Computed values

When a free-standing (100) slab of tetragonal (P42/nmc) HfO₂ with 8 cation layers (indexed on a 3.6 × 3.6 × 5.2 Å cell, with 3 NH3 taken up on each face per 37 Å² cell) is calculated with LDA on r2SCAN+rVV10 geometries (remark: not checked against measurements; some molecules are loosely bound and turn easily; sensitive to the arrangement of H), the size of the vacuum-level shift from one face to the other is 0.05 eV.
When a freestanding ZrO₂ membrane with (010) faces and 6 cation layers, derived from the monoclinic P21/c polymorph (with 2 × (O replaced by NH) on each face per 27 Å² cell) is calculated with r2SCAN on r2SCAN+rVV10 geometries (remark: not checked against measurements; sensitive to the arrangement of H), the size of the vacuum-level shift from one face to the other is 0.00 eV.